Mo [No. 229], freestanding 0.16 nm thick membrane with (100) surface orientation, made, 1 ML, T = 300 K, I ∥ [011] | PBEsol on rescaled r2SCAN geometries (remark: not checked against measurements; the relaxation wasn't fully converged) | ballistic conductance normalised to width: 4.69 G₀/nm | ballistic conductance per unit cross-sectional area: 2.32 ×10¹⁵ S/m² | (G_bal/A)/(G_bal/A)_bulk: 1.88 | σ/σ_bulk (same constant τ): 0.952 | majority-spin fraction of the ballistic conductance: 73 %
the gas-phase dissociative ionization e⁻ + AlF2I → AlFI + F⁺ + 2 e⁻ | CCSD(T)//ωB97X-D3(BJ) (remark: not checked against measurements) | 0 K thermochemical limit for the reaction: 23.94 eV
interstitial O2 in an amorphous In–Ga–Zn oxide with atomic ratio In:Ga:Zn = 3:1:1, at a void-edge site hosting molecular O2 (S = 1) at q = 0, neither O coordinated to a metal | DD-PBE0 (remark: a learned potential made the glass; not checked against measurements, and a related check on crystals missed; one site in one model; includes a lasting rearrangement of the glass) | effective correlation energy U: 0.34 eV
c-In2O3, pair made of F incorporated on the O sublattice and Mg incorporated on the In sublattice, charge +1, spin 1/2, on the In site with 6 O at a mean 2.18 Å, about C1 symmetry, nucleus: O with 4 In at 2.14 to 2.30 Å, 2.7 Å from the atom with the most spin | r2SCAN on HSE06 geometries (remark: in a test radical the isotropic part was over 25% off the all-electron value) | isotropic ¹⁷O HFCC: -17.8 MHz | A_dip(¹⁷O) (A∥ = A_iso + 2A_dip): -20.0 MHz
wurtzite Al0.75Sc0.25N with Zn on 2.08% of the cation sites and O on 2.08% of the anion sites, fully relaxed, single Al35Sc12ZnN47O SQS | HSE06 on r2SCAN+rVV10 geometries (remark: this method missed its lab check) | calculated electronic band gap (counting any defect levels): 4.69 eV
the gas-phase dissociation Ir(hfac)(CO)2⁺ → Ir(CO)2⁺ + hfac, hfac: hexafluoroacetylacetonato | ωB97M-V//ωB97X-D3(BJ) (remark: not checked against measurements; a ground state's spin is unsure) | dissociation energy (T = 0 K): 4.37 eV
glassy InGaZnO4, Ga atom (neighbours O at 1.81, 1.82, 1.86 and 1.90 Å; nearest metal Zn at 3.09 Å; 2.46 Å from the defect) at interstitial H (charge +1; as a hydroxyl; nearest metals Ga at 2.5 Å, Ga at 2.6 Å, In at 2.6 Å, Ga at 2.9 Å and Zn at 3.1 Å) | HSE06 on r2SCAN geometries (remark: such values missed their lab check; a learned potential made the glass) | ⁷¹Ga QCC (C_Q): -18.6 MHz | asymmetry parameter η of the electric field gradient tensor: 0.32
wurtzite AlN(0001) thin-film capacitor with its top and bottom Cu(111) electrodes shorted together, 8 cation planes thick, fcc Cu strained to fit the film, abrupt single-domain model, at the interface that the polarization points toward | r2SCAN+rVV10 (remark: not checked against measurements) | interfacial Al–Cu contact density (Al in the film, Cu in the electrode): 26.7 per nm² | shortest distance from a film aluminum atom to an electrode copper atom: 2.49 Å | average Al(film)–Cu(electrode) contact distance: 2.72 Å
bare monoclinic ZrO2(-111), surface O atom (bonded to 3 Zr, and to Hf of the adsorbate; 0.5 Å below the adsorbate-free surface's top heavy atom; one of 2 alike) beside the adsorbed product of the step Hf(NMe2)4 → Hf(NMe2)3* + NMe2*, coverage 0.75 per nm² | PBEsol ΔSCF on r2SCAN+rVV10 geometries (remark: its lab check passed, but had no case like this; the product may have lower forms) | O 1s XPS peak position on a binding-energy scale zeroed at the adsorbate-free surface's vacuum level and calibrated with one measured line: 535.34 eV | E_B(O 1s) − E_B(substrate O 1s): 0.00 eV
a-SiCN:H (39 at.% H, Si36N22C28H54), reaction Si-H + H2O → Si-OH + H2 of one molecule with one Si-H bond, at one 1.5 Å bond picked for a low transition state, with the attacked Si bonded to 1 H, 1 N and 2 C, and the leaving H to 1 Si, with the molecule beside it, before it reacts | r2SCAN+rVV10 (remark: the glass is a bond-switching model) | atoms-in-molecules (AIM) charge on the Si undergoing attack: 2.84 e | net Bader charge on the departing H: -0.68 e | net atomic charge of the molecule's O from Bader analysis: -1.24 e | transferred-H Bader charge: 0.62 e
unfunctionalized Cu2O(111), ordered monolayer of the phosphonic acid C11H25O4P (R-PO(OH)2 → RPO3H* + H*, R = 11-hydroxyundecyl, H* on a surface anion), packing density 4.84 molecules/nm², 3 per supercell | rev-vdW-DF2 (remark: not checked against measurements; a non-stoichiometric surface may be more stable; not every molecule is bonded to the surface; protons moved, so the layer isn't quite the equation's product; includes a rearrangement of the surface) | energy change per molecule on reaction of the gas with the uncoated surface (negative if energy is released): -2.90 eV | area-normalized reaction energy with respect to the uncoated substrate and the vapor (negative values favorable): -14.0 eV/nm²
NiSi [No. 62], freestanding 0.67 nm thick membrane with (010) surface orientation, made, 4 layers of atoms, upper face decorated with ordered hydrogen adatoms at an areal density of 3.5 nm⁻² | PBEsol on rescaled r2SCAN geometries (remark: not checked against measurements) | adsorption energy per H atom relative to ½ H2 (negative = bound, no ZPE): -0.46 eV
alpha-cristobalite SiO2 (101) surface, single silanol coverage 4.9 /nm², reaction Zn-O-H* + Hf(NMe2)4 → Zn-O-Hf(NMe2)3* + HNMe2 (next cycle's ligand exchange; following O-H* + ZnMe2 → O-ZnMe* + CH4 and then O-ZnMe* + H2O → O-Zn(OH)* + CH4; the grafted Zn is bonded to one O and one OH of the surface), surface cell area 1.63 nm² | r2SCAN+rVV10 (remark: this method missed its lab check on barriers; a barrierless path may exist; a lower path may exist) | activation barrier from the adsorbed state: 0.46 eV | energy of the transition state above the separated reactants: -1.61 eV | E_b,rev referenced to the adsorbed products: 1.21 eV | effective energy barrier including the desorption step (largest climb from any state to any later state): 1.31 eV
Ag, interstitial H diffusion, path: the lowest for long-range travel | PBEsol (remark: a rival form or path lies close; this method missed its lab check) | migration volume (positive if pressure raises the barrier): 1.9 Å3 | strain derivative of the migration barrier for biaxial strain in the (111) plane (tensile positive), minimum over orientations: -37 meV/% | biaxial strain sensitivity of the activation energy for migration, (111) plane, tension positive, signed maximum over orientations: -8 meV/% | strain sensitivity of the diffusion (migration) barrier, ∂E_m/∂ε, uniaxial stress along [100], tension positive: -2 meV/%
CoSi2(111) (bare, Si-Co-Si termination), N atom (bonded to 2 C and Hf) of intact adsorbed Hf(NEtMe)4, adsorbed at a surface density of 0.91 × 10¹⁴ per cm² | r2SCAN on r2SCAN+rVV10 geometries | Q_Bader of N (ground state): -1.26 e
the gas-phase reaction ScCl3(C2H4) → ScCl3 + C2H4 | a collision-limit estimate on r2SCAN-D4//PBE0-D3(BJ) (remark: not checked against measurements) | log10 of the upper-bound first-order rate constant (s⁻¹) in the high-pressure limit at 200 °C: 8.0 | log10 of the upper-bound first-order rate constant (s⁻¹) in the high-pressure limit at 300 °C: 9.5 | log10 of the upper-bound first-order rate constant (s⁻¹) in the high-pressure limit at 400 °C: 10.5
single interstitial La atom in a-Al2O3, electron chemical potential at midgap | DD-PBE0 on r2SCAN geometries (remark: not checked against measurements; a learned potential made the glass) | q of the most stable charge state: 3 e
an isolated pair of neutral Se and W atoms, lowest electronic state found, relative to the separate atoms | scalar-relativistic MP2 (remark: not checked against measurements) | interaction energy ΔE_int at 0.6 Å: 1549.8 eV | interaction energy ΔE_int at 0.7 Å: 855.2 eV | interaction energy ΔE_int at 0.8 Å: 503.0 eV | interaction energy ΔE_int at 0.9 Å: 308.0 eV
gas-phase reaction HfCl3(OSiH3) → HfCl3 + OSiH3 | PBE0-D3(BJ) | interatomic distance from hafnium to the oxygen atom of the leaving ligand in the reactant: 1.886 Å | total bond order to the leaving ligand (Wiberg-Mayer analysis): 1.08 | relaxed stretching force constant of the bond being broken: 449 N/m | net charge on the dissociating ligand in the undissociated reactant from Bader analysis: -0.61 e | electronic dissociation energy with fragments kept at their geometries in the reactant: 600 kJ/mol
gas-phase ion-pair formation e⁻ + Si(iBu)F2 → Si(iBu)F⁺ + F⁻ + e⁻ | ωB97M-V//ωB97X-D3(BJ) (remark: not checked against measurements) | 0 K thermochemical limit for the reaction: 9.89 eV
SiI3CH3* on Si-terminated NbSi2(10-12) | detailed balance with unit sticking on rev-vdW-DF2 (remark: this method missed its lab check on binding energies; an adsorbed state has a lower form, perhaps behind a barrier) | log10 k_des(200 °C) in s⁻¹: 9.7 | log10 k_des(300 °C) in s⁻¹: 11.0 | log10 k_des(400 °C) in s⁻¹: 11.8
rutile cell of 16 TiO2 formula units with 2 Ti replaced with Al and 1 O atom removed, lowest-energy configuration found, (101) film under +2% biaxial strain, space group P1 | PBEsol (remark: not checked against measurements; the rutile cell can't hold a distortion that may lower it; for one orientation of the dopants) | E(strained) − E(stress-free): 22.5 meV per formula unit | average in-plane normal stress (positive in tension): 5.6 GPa
otherwise clean Si(001)-2×1, reaction H* + H* → H2(g) (recombinative desorption) at neighbouring atoms of two dimers in one row (Si-H and Ge-H), 2.36 nm² cell | HSE06-D3(BJ)//r2SCAN+rVV10 (remark: r2SCAN+rVV10 missed its lab check on barriers; the reference surface relaxed to a lower form) | E_a: 1.92 eV | E_b,rev referenced to the adsorbed products: 0.59 eV
Si, pair made of a substitutional As dopant and a substitutional Pt dopant, charge -1, spin 1, about C3v symmetry, nucleus: Si with 4 Si at 2.36 to 2.37 Å, 3.8 Å from the atom with the most spin, mean of 6 alike | HSE06 (remark: the ground state is unsure; sensitive to the k-mesh) | spin-up minus spin-down electron count in the atom's Voronoi cell: 0.047 electrons | atomic s spin population ρ_s (PAW sphere): 0.004 electrons | net p-electron spin within the atom's projector augmented-wave sphere: 0.008 electrons | N_d↑ − N_d↓ in the atom's PAW sphere: 0.004 electrons
fluorinated monoclinic HfO2(001), with 7.6 bridging F per nm², recoil ejection of F from the surface, kick 25° from the outward normal at a random open azimuth to the F atom, which has 2 F-Hf bonds to the surface and is outermost, 1.06 nm² cell at 0 K | r2SCAN molecular dynamics (remark: not checked against measurements; the fragment may still share charge with the slab where its flight was stopped) | outward E_kin of F after escape (estimate for 9.732 eV recoil): 0.17 eV
glassy Ga2O3, H atom (of a hydroxyl; nearest O at 0.985 and 1.79 Å; its O has Ga at 1.85 Å (which has 4 O), Ga at 2.16 Å (5 O)) at an O vacancy holding two H (charge +2; as one H on metal and a hydroxyl; the missing O was bonded to 3 Ga; nearest metals Ga at 1.8 Å, Ga at 1.8 Å, Ga at 2.6 Å, Ga at 3.1 Å and Ga at 3.5 Å) | LAK on r2SCAN geometries (remark: such values missed their lab check, which had only other elements; a learned potential made the glass) | nuclear quadrupole coupling constant C_Q of ²H: 0.228 MHz | asymmetry parameter η of the electric field gradient tensor: 0.11
substitutional Sb at a lattice site 2.3 Å below the stepped Ru(10-15) surface | RPBE on rescaled rev-vdW-DF2 geometries (remark: the same calculation in rev-vdW-DF2 missed its lab check on pure metals) | formation energy of substitutional Sb at the Ru site relative to SbH3(g) − 3/2 H2(g) and Ru(s): -0.32 eV | ΔE_seg (this site minus the equivalent site at 3.9 Å depth): -0.16 eV
Ti-decorated Σ13 [001](320) symmetrical tilt boundary in fcc copper, substitutional solute on the Cu site, 4.34 atoms nm⁻² | PBEsol + Landauer transport (remark: the same calculation in r2SCAN missed its lab check on pure metals' clean boundaries; may not be converged) | solute-induced increase in specific grain boundary resistance: 0.574 fΩ m² | RA: 0.689 fΩ m² | average reflection probability R: 44.6 % | specific Landauer conductance (per unit area): 0.6472 ×10¹⁵ S/m²
GaAs, interstitial O, charge state -2, free-carrier scattering neglected | HSE06 (partly with r2SCAN force constants) + T-matrix and Boltzmann transport (remark: the same calculation in r2SCAN missed its lab check on dopants that give free carriers; the defect's scattering is probably a little low) | defect concentration n_d that lowers κ_L by 10% at room temperature: 8.1e+18 cm^-3 | defect concentration n_d that lowers κ_L by 50% at room temperature: 1.1e+20 cm^-3
electron-impact cracking of SnCl4(NH3) gas to SnCl4⁺ + NH3 + 2e⁻ | PBE0-D3(BJ)//ωB97X-D3(BJ) (remark: not checked against measurements) | 0 K thermochemical limit for the reaction: 11.69 eV
gas-phase reaction Sr(OtBu)2 → Sr(OH)(OtBu) + Me2C=CH2 | transition-state theory on PBE0-D3(BJ) (remark: not checked against measurements) | log10(k∞/s⁻¹) at 200 °C: -14.8 | log10(k∞/s⁻¹) at 300 °C: -10.0 | log10(k∞/s⁻¹) at 400 °C: -6.5
LaF3(0001), reaction La* + 3 F* + Sn(acac)2(g) → La vacancy + LaF2(acac)(g) + SnF(acac)(g) at a top La atom (originally bonded to 9 F), surface unit cell of 1.33 nm² | r2SCAN+rVV10 (remark: this method missed its lab check on which materials etch) | net reaction energy per atom removed: 5.67 eV